{"formula": "elemental silicon (Si)", "case": "substitutional manganese atom, charge 0, spin 3/2, about C3v symmetry, nucleus: Si with 4 Si at 2.33 to 2.36 Å, 3.85 Å from the atom with the most spin, mean of 3 alike", "xc": "r2SCAN on HSE06 geometries", "remark": "may be spin-contaminated; the isotropic part lacks core polarization", "isotropic hyperfine interaction with the ²⁹Si nucleus [MHz]": -3.24, "²⁹Si anisotropic hyperfine parameter b (with A∥ = a + 2b) [MHz]": -0.28}
{"formula": "zinc blende Si0.5Ge0.5", "case": "boron interstitial, an ordered alloy, charge 0, spin 1/2, about Cs symmetry, nucleus: Si with 4 Ge at 2.37 to 2.40 Å, 5.5 Å from the atom with the most spin, mean of 2 alike", "xc": "DD-PBE0 on HSE06 geometries", "remark": "this charge is never the stable one; the isotropic part lacks core polarization", "isotropic hyperfine interaction with the ²⁹Si nucleus [MHz]": -22.1, "²⁹Si anisotropic hyperfine parameter b (with A∥ = a + 2b) [MHz]": -1.34}